DFT results

Formula, Space group, System, Theory, Remark, Result
gas-phase dissociative electron attachment e⁻ + Te(NMe2)(OH) → Te(OH) + NMe2⁻, -, -, r²SCAN-D4//ωB97X-D3(BJ), not checked against measurements, thermochemical threshold Eth(0 K) 1.37 eV
cubic SrTiO₃, Pm3̄m, "interstitial Mg, in the growth that favours it most, with chemical potentials relative to the elements of -0.56 eV for Mg", r²SCAN with HSE06 band edges + a hydrogenic model with r²SCAN's band mass, a lower state may be missing; not checked against measurements, energy of formation for net charge +1 with the electron chemical potential at the VBM 0.36 eV; energy of formation for net charge 0 with the electron chemical potential at the VBM 3.69 eV
amorphous gallium zinc oxide with an atomic Ga:Zn ratio of 1:2, -, "O atom (bonded to 1 Ga and 2 Zn; to 1 Ga and 3 Zn without the defect; 3.19 Å from the defect) at an O vacancy holding two H (charge 0; as two H on metals; the missing O was bonded to 2 Ga and 1 Zn; nearest metals Ga at 1.8 Å, Zn at 2.0 Å, Zn at 2.5 Å, Zn at 2.6 Å and Zn at 3.5 Å)", r2SCAN, such values missed their lab check; a learned potential made the glass; includes a lasting rearrangement of the glass, ¹⁷O quadrupole coupling constant (C_Q) 3.70 MHz; quadrupolar asymmetry 0.87
gas-phase reaction TeBr2 + NH3 → TeBr(NH2) + HBr, -, -, transition-state theory on CCSD(T)//PBE0-D3(BJ), not checked against measurements; the barrier from the reactants' complex may be much higher, "log10(k_obs/s⁻¹) under pseudo-first-order conditions, 100 Pa co-reactant, 200 °C -10.1; log10(k_obs/s⁻¹) under pseudo-first-order conditions, 100 Pa co-reactant, 300 °C -7.9; log10(k_obs/s⁻¹) under pseudo-first-order conditions, 100 Pa co-reactant, 400 °C -6.4"
bare Ru(0001), -, "(cyclopentadienyl)tris(dimethylamido)hafnium adsorbed on a full inhibitor layer of 1,3-dimethylimidazol-2-ylidene (bound by IMe → C5H7N2* + ½ H2; 3.8 per nm²), less one molecule per cell,, 1.57 nm² cell, gas at 10 Pa", transition-state theory on rev-vdW-DF2//r²SCAN+rVV10, not checked against measurements; with estimated vibrations, "common logarithm of the fraction of sites occupied by the intact molecule at equilibrium at 250 °C, disregarding reactions -7.0"
ZnInGaO₄, R3m, "As on the In site, ordered model, charge +2, no free-carrier scattering, 1e20 defects/cm³", HSE06 (partly with r²SCAN force constants) + T-matrix and Boltzmann transport, "the same calculation in r2SCAN missed its lab check on dopants that give free carriers; the defect's scattering is probably a little low; the real, disordered material conducts heat much less well", lattice thermal conductivity perpendicular to the c axis at 300 K 23.9 W/mK; κph(300 K) along c 17.5 W/mK
tetragonal GeO₂, -, As on the O site, r²SCAN with HSE06 band edges, such peaks were too low in GaN; this method missed its lab check on levels, photoluminescence peak energy for radiative recombination of a valence-band hole with the defect in charge state -1 2.63 eV
polar orthorhombic (space group No. 29) HfO₂ co-substituted with La (3.12% of cation sites) and Sc (3.12% of cation sites) plus compensating O-site vacancies (1.56% of O sites), -, "stress-free, one quasi-random Hf30LaScO63 cell, uniform polarization reversal with oxygen crossing the cation planes, through Pbcm", LDA, the same calculation in r2SCAN+rVV10 missed its lab check; real films switch at far lower fields, "intrinsic switching field from the maximum slope of the energy path, forward 18.2 MV/cm; Ec (intrinsic, max. path slope, backward) 18.5 MV/cm"
amorphous indium zinc oxide with an atomic In:Zn ratio of 1:2, -, "O atom (bonded to 1 In and 3 Zn; 3.14 Å from the defect) at interstitial H (charge +1; as a hydroxyl; nearest metals Zn at 2.3 Å, In at 2.6 Å, In at 2.8 Å, In at 2.9 Å and Zn at 3.2 Å)", HSE06 on r²SCAN geometries, such values missed their lab check; a learned potential made the glass, ¹⁷O quadrupole coupling constant (C_Q) 2.69 MHz
C36 NbZn2, P63/mmc, r2SCAN structure, HSE06 + Boltzmann transport with a constant mean free path, the same calculation in r2SCAN missed its lab check; the mean Hall coefficient's sign depends on the scattering that is assumed, "initial slope dρ_H/dB of the ordinary Hall resistivity for B ∥ a at 295 K (negative if electron-like) 4.37 ×10⁻¹⁰ m³/C; low-field ordinary Hall coeff. (295 K, B ∥ c, n-type negative) -4.76 ×10⁻¹⁰ m³/C; orientationally averaged weak-field ordinary Hall coefficient at 295 K 1.33 ×10⁻¹⁰ m³/C"
HfO₂ (polar orthorhombic Pca2₁) doped with Fe on 6.25% of the cation sublattice and charge-balanced by vacancies on 1.56% of O sites, -, "stress-free, one quasi-random Hf30Fe2O63 cell, single domain, axis 1 the long one and 3 along the polarization as counted from fluorite", HSE06, not checked against measurements, piezoelectric coefficient e33 -1.52 C m⁻²; piezoelectric coefficient e31 -2.34 C m⁻²; piezoelectric coefficient e32 -1.63 C m⁻²; piezoelectric coefficient e15 -0.37 C m⁻²; piezoelectric coefficient e24 0.50 C m⁻²
one adsorbed N atom on an Ni(111) substrate, -, -, transition-state theory on r²SCAN+rVV10 with RPBE's prefactor, this method missed its lab check on barriers, adatom hop rate per path along the easy diffusion direction at 25 °C 5700 s⁻¹; adatom hop rate per path along the easy diffusion direction at 100 °C 420000 s⁻¹; adatom hop rate per path along the easy diffusion direction at 250 °C 5.8e+07 s⁻¹; adatom hop rate per path along the easy diffusion direction at 400 °C 8.9e+08 s⁻¹
(0001) face of beta-Si₃N₄ carrying 6.0 NH₂ sites and 6.0 NH sites per nm², -, "band of the bend of CH bonded to two C and Hf (the 4th highest in wavenumber of 5 such; 2 modes per cell) at the reacting site after the step N-H* + HfCp(NMe2)3 → N-Hf(C5H5)(NMe2)2* + HNMe2, 1.5 nm² cell", PBEsol, such values missed their lab check in r2SCAN+rVV10; the product may have lower forms, intensity-weighted band center in the harmonic approximation 888 cm^-1
dissociation of adsorbed CCCC into 2 adsorbed C2 on Ru/Si-terminated CsCl-type RuSi(110), -, -, r²SCAN+rVV10//rev-vdW-DF2, the same calculation in rev-vdW-DF2 missed its lab check; the surface itself rearranges, Ea from the adsorbed reactant 1.33 eV
θ-Al₂O₃, C2/m, "N on the O site, charge +2, spin 1/2, on the O site with 3 Al at a mean 1.83 Å, about C1 symmetry, nucleus: Al with 4 O at 1.72 to 1.85 Å, 2.7 Å from the atom with the most spin", DD-PBE0 on HSE06 geometries, the isotropic part lacks core polarization, ²⁷Al isotropic hyperfine coupling constant -4.22 MHz; axial part b of the aluminum-27 hyperfine interaction (A∥ = A_iso + 2b) 0.97 MHz
"dissociative electron ionisation of isolated CoCl(CO)₂ (products: CoCl(CO), CO⁺, 2 e⁻)", -, -, ωB97M-V//ωB97X-D3(BJ), not checked against measurements, thermochemical threshold Eth(0 K) 15.04 eV
"ZrO₂:(Al,Ta) in the polar Pca2₁ phase, on 3.12% and 3.12% of cation sites respectively", -, "stress-free, one quasi-random Zr30AlTaO64 cell", r²SCAN+rVV10, -, cell volume normalized per cation site 33.67 Å3; mean polar shift of the anions from ideal fluorite positions 0.270 angstrom
D022 HfGa3, I4/mmm, -, RPBE + Boltzmann transport, the same calculation in r2SCAN missed its lab check, "electron mean free path in the a direction at 295 K, as the ρλ product over the electron-phonon resistivity 11.9 nm; c-axis electron mean free path at 295 K, ρλ/ρph 12.0 nm; current-weighted average electronic mean free path in the a direction at 295 K 12.6 nm; current-weighted electron mean free path along the c axis at 295 K 12.5 nm"
6.25 cat% Y-doped polar orthorhombic ZrO₂ (Pca21) with charge-compensating vacancies on 1.56% of the oxygen sites and dopants sequentially filling neighboring cation layers perpendicular to the c axis, -, "stress-free, Zr30Y2O63 cell, lowest unconstrained path found for polarization reversal in 32 formula units", PBEsol, not checked against measurements, "transition-state energy for polarization switching, relative to the initial polar state 15.2 meV per formula unit"
"wurtzite AlN with B on 25% of the cation sites, with the dopants filling adjacent basal planes in turn", -, "stress-free, Al36B12N48 cell", HSE06 on r²SCAN+rVV10 geometries, this method missed its lab check, calculated energy band gap (counting any defect levels) 4.74 eV
"loss of one Br atom from adsorbed SiH₂Br to the surface, forming SiH₂* and Br*, on Si-terminated Mo₃Si(110)", -, -, RPBE//rev-vdW-DF2, not checked against measurements, reaction energy for separately adsorbed reactants and products -0.05 eV
Si, -, "interstitial C, charge +1, spin 1/2, about C2v symmetry, nucleus: Si with 4 Si at 2.34 to 2.36 Å, 3.29 Å from the atom with the most spin, mean of 4 alike", HSE06, the isotropic part lacks core polarization, ²⁹Si principal hyperfine coupling constant (smallest in magnitude) -21.2 MHz; ²⁹Si A-tensor principal component of second-largest magnitude -21.9 MHz; largest-magnitude principal component of A(²⁹Si) -36.4 MHz
GaAs, -, "Sb on the Ga site, neutral", HSE06 (partly with r²SCAN force constants) + T-matrix, "not checked against measurements; rough, as its electronic state depends on the k-points; the force constants are rough", phonon frequency at the scattering resonance 0.89 THz
Co(acac)2 adsorbed on α-cristobalite SiO2(101) with 4.9 single silanols per nm², -, "coverage 0.61 per nm², intact", r²SCAN+rVV10, -, "O-H(surf)···O hydrogen bond length (shortest, H···O) 1.65 angstrom; largest C-O bond length change upon adsorption 0.021 angstrom; largest Co-O bond length change upon adsorption 0.020 angstrom; largest adsorption-induced change in C-C bond length -0.011 angstrom"
BaTiO₃, P4mm, "tetragonal perovskite structure, in tension along [001], other stresses relaxed", r2SCAN, "in r2SCAN the structure is unstable, or nearly so, even before it's strained; the structure may change to another form before the highest stress", transverse strain perpendicular to the loading direction and to [100] at 27.5% tensile strain -5.0 %; transverse strain perpendicular to the loading direction and to [100] at 30% tensile strain -5.4 %; transverse strain perpendicular to the loading direction and to [100] at 32.5% tensile strain -5.8 %; transverse strain perpendicular to the loading direction and to [100] at 35% tensile strain -6.1 %; transverse strain perpendicular to the loading direction and to [100] at 37.5% tensile strain -6.5 %; transverse strain perpendicular to the loading direction and to [100] at 40% tensile strain -6.8 %
near-interfacial O_i defect in an a-HfO₂/a-In₃GaZn₂O₈ stack, -, "5.8 Å into the amorphous In3GaZn2O8 from interface 2, bonded to 1 O at charge +2, bonded to 1 Ga + 2 In + 1 Zn at charge -2", HSE06, one site in one model; a metastable level; the glass itself may hold the carrier; the defect moves or rebonds away from this site; this method missed its lab check, "E(0/-1) − EV, with EV of amorphous In₃GaZn₂O₈ 1.86 eV; conduction band minimum of amorphous In₃GaZn₂O₈ minus the (0/-1) charge transition level 0.40 eV; E(0/-1) − EV, with EV of amorphous HfO₂ 2.05 eV; conduction band minimum of amorphous HfO₂ minus the (0/-1) charge transition level 3.50 eV"
amorphous In-Ga oxide (In:Ga = 2:1), -, "O atom (bonded to 2 In and 2 Ga; 2.58 Å from the defect) at interstitial H (charge -1; as a hydroxyl; nearest metals Ga at 2.4 Å, In at 2.4 Å, Ga at 2.4 Å, In at 2.7 Å and Ga at 2.7 Å)", r2SCAN, "such values missed their lab check; a learned potential made the glass; the structure isn't a minimum in HSE06; metals trap two of the electrons, and in HSE06 such forms are almost never as stable as charge +1", ¹⁷O quadrupole coupling constant (C_Q) -3.34 MHz; quadrupolar asymmetry 0.79
"Mn/Cu(100), single adatom at a close-packed step", -, -, transition-state theory on RPBE with r²SCAN+rVV10's prefactor, the same calculation in r2SCAN+rVV10 missed its lab check on barriers, edge-diffusion jump rate per path along the base of the step at 25 °C 6.6e+07 s⁻¹; edge-diffusion jump rate per path along the base of the step at 100 °C 5.8e+08 s⁻¹; edge-diffusion jump rate per path along the base of the step at 250 °C 6.8e+09 s⁻¹; edge-diffusion jump rate per path along the base of the step at 400 °C 2.7e+10 s⁻¹
polar orthorhombic (Pca21) HfO2 with Sn on 12.5% of the cation sites, -, "stress-free, one quasi-random Hf28Sn4O64 cell", r²SCAN+rVV10, -, "one third of the trace of the static dielectric tensor at fixed strain 20.9; static relative permittivity εr along the long axis a at constant strain 18.1; κ along b (static, fixed strain) 22.3; static relative permittivity εr along the polar c-axis at constant strain 22.4"
clean NiAl(110), -, "I atom (in I3Ti; bonded to Ti; one of 2 alike) of reacted TiI4 (split into I3Ti (on Ni) and I (on Al and Ni)), coverage 1.08 per nm²", PBEsol ΔSCF on r²SCAN+rVV10 geometries, "its lab check passed, but had no case like this; other products may be lower", "I 3d5/2 binding energy (referenced to the Fermi level, calibrated to one measured line) 619.62 eV"
amorphous In-Ga-Zn-O (In:Ga:Zn = 1:3:6), -, "O atom (neighbours Ga at 1.88 Å (which has 4 O), Zn at 2.01 Å (4 O), Zn at 2.02 Å (4 O), Ga at 2.10 Å (5 O)), defect-free, quenched sample 2, 1 eV broadening, energy scale calibrated to ZnO's measured peak", LAK with a full core hole on r²SCAN geometries, such values missed their lab check; a learned potential made the glass, oxygen K-edge XAS onset (0.25 Mb cross-section threshold) 532.31 eV; absorption-weighted mean photon energy ⟨E⟩ at the O K edge from 528 to 548 eV 538.58 eV; oxygen K-edge absorption peak energy (1st of 3 peaks) 533.6 eV; O K-edge absorption peak energy (2nd of 3 peaks) 536.6 eV; O K-edge XAS peak energy E_peak (3rd of 3) 538.8 eV
gaseous SiFCl2I, -, name: dichlorofluoroiodosilane, ωB97X-D3(BJ), -, zero-point energy correction 0.216 eV; minimum harmonic frequency ω_min 123 cm^-1; largest harmonic wavenumber 932 cm^-1